DFT results

NbTa5Hf2C8 (R3m, no. 160) by r2SCAN+SOC => density of states within about 0.4 eV of the Fermi level 0.271 states/eV per atom
TaTiSi (P4/nmm, no. 129) by PET-MAD-S 1.6 (machine-learned potential) => shear modulus (Hill average) 70.02 GPa, Young's modulus (Hill average) 182.2 GPa, elastic constant C11 202.4 GPa, elastic constant C12 156.7 GPa, elastic constant C13 85.53 GPa, elastic constant C33 317.2 GPa
Hf3C2N (P-3m1), (10-10) surface, 11.2 Å film by r2SCAN meta-GGA => mean distance to the nearest neighbour 2.177 Å, distance between the film's outermost nuclei 9.945 Å, shortest distance between two atoms 2.048 Å
Ta2Mn (I4/mmm), (001) surface, 4.8 Å film by DFT (PBEsol) => density of states within about 0.2 eV of the Fermi level 1.189 states/eV per atom, spin polarisation near the Fermi level 13.56 %, largest spin moment on one atom 0.709 μB
Y4CSeS2 (P2/m, no. 10) by DFT-LDA (remark: doubtful: it includes the strain energy of another functional's geometry) => energy of formation -1.8 eV/atom
SnTeS4 (Pmn21) by rVV10 => volume 25 Å³/atom
ScPd2Ga (P63/mmc), (10-10) surface, 11.1 Å film by r2SCAN+SOC => work function 3.7 eV
MnCaSb2(100) slab (P4/nmm, no. 129), slab thickness = 4.3 Å by r2SCAN meta-GGA (remark: not the ground state) => density of states within about 0.2 eV of the Fermi level 0.301 states/eV per atom, largest spin moment on one atom 3.767 μB
CuPdNi2Mg4 (C2/m, no. 12) by EAM (force field) => volume 17 Å³/atom
Pd6AuAg (P4/mmm), neutral Pd vacancy (next to 4 Ag and 8 Pd), 32-atom cell, from the pure elements by PET-MAD-S 1.6 (machine-learned potential) => defect formation energy 1.1 eV
Cu2MgSiTe3S (Pc, no. 7) by DFT (PBEsol) => volume 25 Å³/atom
SnGe2Se2Te (P3m1) by HSE06 hybrid DFT => calculated widest gap near the Fermi level 0.505 eV, calculated gap between filled and empty levels 0.505 eV
AuLaBa2(110) slab (P4mm, no. 99), slab thickness = 8.3 Å by DFT (PBEsol) => surface energy 0.5 J/m2
IrTiSc(010) slab (Pnma, no. 62), slab thickness = 8.6 Å by HSE06 hybrid DFT => density of states within about 0.2 eV of the Fermi level 0.699 states/eV per atom
Cr3Nb3C (Fd-3m, no. 227), tungsten replacing chromium (WCr) (6-fold site), substituted fraction x = 1/12 by MACE-MPA-0 (machine-learned potential) => substitution energy 0.1 eV
Sc6SeS5(010) slab (C2/m, no. 12), slab thickness = 5.5 Å by SG4 (remark: doubtful: it includes the strain energy of another functional's geometry) => surface energy 1.2 J/m2
hexagonal LiO, arsenic replacing oxygen (AsO), with 25% arsenic by DFT (PBEsol) (remark: doubtful: the moment doesn't fit the electron count, so bands are partly filled on this k-mesh) => net spin moment of the cell 0.655 μB, largest spin moment on one atom 0.343 μB
V3W (Fm-3m), (110) surface, 8.5 Å film by PET-OMat-S (machine-learned potential) => surface energy 2.5 J/m2
Ca3N2(11-20) slab (P-3m1, no. 164), slab thickness = 9.6 Å by HSE06 hybrid DFT (remark: doubtful: the cells may differ in a second way, such as a distortion that only some of them made, so their differences needn't come from the stated change) => surface energy 1.0 J/m2
Zr3PdHg4 (I4/mmm) by DFT (PBEsol) => bulk modulus 118 GPa
Ga2Zn2Y(100) slab (I4/mmm, no. 139), slab thickness = 8.1 Å by r2SCAN meta-GGA => calculated band gap 0.0 eV
GaAlCr12Ge2 (Fm-3, no. 202) by SevenNet-0 (machine-learned potential) => energy of formation -0.2 eV/atom
Al2Ga2NP3(11-20) slab (R3m, no. 160), slab thickness = 3.7 Å by DFT-LDA => calculated smallest direct gap 2.279 eV
GaAu(110) slab (Pnma, no. 62), slab thickness = 6.2 Å by HSE06 hybrid DFT => calculated band gap 0.0 eV; vs measured: bulk GaAu (B31, Pnma): band gap = 0 eV (a metal, no gap)